Calculated properties

Within r2SCAN+D3(BJ), ZnAl2SnO6 (space group P-3m1) (+2.4% biaxial strain in the (0001) plane) is found to have an energy relative to the unstrained cell of 12.66 meV/atom and a mean in-plane stress, positive in tension of 7.054 GPa. Within LAK, rutile tin dioxide (+0.8% uniaxial deformation along [110]) is found to have an energy relative to the unstrained cell of 0.757 meV/atom and a uniaxial stress, positive in tension of 2.847 GPa. fluorite-type strontium chloride (space group Fm-3m, No. 225) (-2.4% [110] uniaxial strain, lateral dimensions fixed) was studied in rev-vdW-DF2, where its energy relative to the unstrained cell equals 2.987 meV/atom and its uniaxial stress, positive in tension equals -1.413 GPa. Within TM, cubic gallium nitride (+2.25% [111] uniaxial strain, lateral dimensions fixed) is found to have an energy relative to the unstrained cell of 6.989 meV/atom and a uniaxial stress, positive in tension of 8.212 GPa. Ga3AlPAs3 (space group Amm2) (+0.75% biaxial strain in the (001) plane) was studied in MS-B86bl, where its energy relative to the unstrained cell equals 1.145 meV/atom and its mean in-plane stress, positive in tension equals 0.975 GPa. Al4P3Sb (space group R3m, No. 160) (+1.2% uniaxial deformation along [0001]) was studied in r2SCAN, where its energy relative to the unstrained cell equals 1.465 meV/atom and its uniaxial stress, positive in tension equals 1.738 GPa. Within PET-OMAD-S+D3(BJ) (machine-learned potential), Ga2TeSe (space group P-6m2, No. 187) (-1.2% uniaxial deformation along [11-20]) is found to have an energy relative to the unstrained cell of 0.873 meV/atom and a uniaxial stress, positive in tension of -0.930 GPa. Ca3AlO (space group Pm-3m, No. 221) (+0.5% uniaxial deformation along [110]) was studied in r2SCAN (remark: doubtful: the k-mesh, or the interpolation on it, may be too coarse), where its energy relative to the unstrained cell equals 0.157 meV/atom and its uniaxial stress, positive in tension equals 0.461 GPa. magnesium silicide (space group Fm-3m, No. 225) (+2% biaxial strain parallel to (111)) was studied in PBEsol, where its energy relative to the unstrained cell equals 6.602 meV/atom and its mean in-plane stress, positive in tension equals 2.404 GPa. silicon carbide (space group Imm2, No. 44) (+3% biaxial strain parallel to (001)) was studied in PET-OMat-S+D3(BJ) (machine-learned potential), where its energy relative to the unstrained cell equals 30.71 meV/atom and its mean in-plane stress, positive in tension equals 13.06 GPa. ScAg3As2O8 (space group C2/m, No. 12) (+1% uniaxial deformation along [010]) was studied in r2SCAN, where its energy relative to the unstrained cell equals 0.501 meV/atom and its uniaxial stress, positive in tension equals 1.210 GPa. Ag8SF6 (space group R-3, No. 148) (+0.5% biaxial strain parallel to (10-10)) was studied in PET-MAD-S 1.6 (machine-learned potential), where its energy relative to the unstrained cell equals 0.034 meV/atom and its mean in-plane stress, positive in tension equals 0.086 GPa. Within PBEsol, Ag2Ga2S3Te (space group C2, No. 5) (+1.5% biaxial strain parallel to (010)) is found to have an energy relative to the unstrained cell of 1.998 meV/atom and a mean in-plane stress, positive in tension of 0.926 GPa. Ge5Si (space group P3m1, No. 156) (+0.8% uniaxial deformation along [0001]) was studied in r2SCAN, where its energy relative to the unstrained cell equals 0.598 meV/atom and its uniaxial stress, positive in tension equals 1.261 GPa. In7P2As2Sb3 (space group R3m, No. 160) (+2.4% [0001] uniaxial strain, lateral dimensions fixed) was studied in r2SCAN, where its energy relative to the unstrained cell equals 5.370 meV/atom and its uniaxial stress, positive in tension equals 2.311 GPa. InGaSSe2 (space group Cc, No. 9) (-1% biaxial strain parallel to (010)) was studied in r2SCAN, where its energy relative to the unstrained cell equals 1.169 meV/atom and its mean in-plane stress, positive in tension equals -0.723 GPa.